First-principles data

wurtzite AlN, germanium at the nitrogen position, charge +2, spin 3/2, about C3v symmetry, nucleus: Al with 3 N at 1.84 Å and 1 Ge at 2.40 Å, 2.4 Å from the atom with the most spin, mean of 3 alike; DD-PBE0 on HSE06 geometries (remark: the isotropic part lacks core polarization); a_iso(²⁷Al) 14.6 MHz; ²⁷Al dipolar hyperfine coupling b (A∥ = a_iso + 2b) 6.75 MHz
O vacancy close to the interface between SiO2 and 4H-SiC(1-100), 2-coordinated site (all Si) in amorphous SiO2, 3.2 Å away from interface 2; HSE06 (remark: one site in one model; this method missed its lab check); Fermi contact coupling of 29Si at the atom carrying the most spin, charge state +1 -672.1 MHz
the gas-phase ion-pair formation e⁻ + W(C6H6)(CO)3 → W(CO)3⁻ + C6H6⁺ + e⁻; ωB97M-V//ωB97X-D3(BJ) (remark: not checked against measurements); thermodynamic threshold energy at 0 K 10.83 eV
the gas-phase dissociative electron attachment e⁻ + SnMe3F → SnMe3 + F⁻; r2SCAN-D4//ωB97X-D3(BJ) (remark: not checked against measurements); thermodynamic threshold energy at 0 K 2.00 eV
the gas-phase dissociative ionization e⁻ + Ni(N2) → Ni + N2⁺ + 2 e⁻; B2GP-PLYP-D3(BJ)//ωB97X-D3(BJ) (remark: not checked against measurements); thermodynamic threshold energy at 0 K 17.04 eV
single O2 molecule in an interstitial position in amorphous 2:1 In-Ga oxide, at a site beside a void where it rests at charge 0 as a triplet O2 molecule, with O bonded to In at 2.60 Å, and O bonded to In at 2.54 Å; HISS (remark: a learned potential made the glass; not checked against measurements, and a related check on crystals missed; one site in one model; includes a lasting rearrangement of the glass); effective electron–electron correlation energy U 0.00 eV
SiF4* dissociation into SiF3* and F* on the Si-terminated C49-TiSi2(021) surface (a < c < b); optB88-vdW//rev-vdW-DF2 (remark: the same calculation in rev-vdW-DF2 missed its lab check; DFT didn't follow the whole path); ETS − EIS, with the adsorbed reactant as initial state 0.44 eV; transition-state energy relative to the gas-phase reactant 0.17 eV
OSG (SiCOH) with two methyl groups per three Si atoms (modeled as Si27C18O45H54), reaction Si-CH3 + H2O → Si-OH + CH4 of one molecule with one Si-CH3 bond, product state for one representative 1.84 Å Si–C bond, attacked Si initially coordinated by 3 O and 1 C, leaving C by 3 H and 1 Si at 109°, 110° and 113° to that bond; r2SCAN+rVV10 (remark: the glass is a bond-switching model); distance of the molecule's oxygen atom from the attacked silicon atom 1.63 angstrom
near-interface Si dangling bond with two O and one Si back-bonds at SiO2 on Si(001) (model 2), 0.9 Å into the amorphous SiO2 from interface 1, total charge -1, reaction: Si-H + H in a bond of the channel → bare Si + H2; HISS (remark: one path at one site in one model; the bonds that change differ from those named; an end point may not be fully relaxed; more than one step, with one saddle converged; the same calculation in HSE06 missed its lab check); Ea,fwd 1.40 eV
gas-phase reaction YCl3(AsH3) → YCl3 + AsH3; a collision-limit estimate on PBE0-D3(BJ) (remark: not checked against measurements); log10 of the upper-bound first-order rate constant (s⁻¹) in the high-pressure limit at 200 °C 8.8; log10 of the upper-bound first-order rate constant (s⁻¹) in the high-pressure limit at 300 °C 10.2; log10 of the upper-bound first-order rate constant (s⁻¹) in the high-pressure limit at 400 °C 11.2
the gas-phase dissociative ionization e⁻ + MoCl(CO) → MoCl + CO⁺ + 2 e⁻; PBE0-D3(BJ)//ωB97X-D3(BJ) (remark: not checked against measurements); thermodynamic threshold energy at 0 K 15.55 eV
amorphous In-Ga-Zn oxide (In:Ga:Zn = 3:1:2), O atom (bonded to 2 In and 2 Zn; to 1 In, 1 Ga and 2 Zn without the defect; 3.48 Å from the defect) at interstitial H (charge -1; as a hydroxyl; nearest metals In at 2.6 Å, In at 2.6 Å, Ga at 2.7 Å, Zn at 2.8 Å and In at 3.1 Å); r2SCAN (remark: not checked against measurements; a learned potential made the glass; it may ionize in a larger cell; metals trap two of the electrons, and in HSE06 such forms are almost never as stable as charge +1; without the cell's charged background, about 0.2 eV higher per unit of positive charge; with the core hole its sign may differ); O 1s binding energy shift in the initial-state approximation, relative to the O mean in the pristine film -0.37 eV; initial-state O 1s core-level binding energy shift relative to the same atom in the defect-free structure -0.26 eV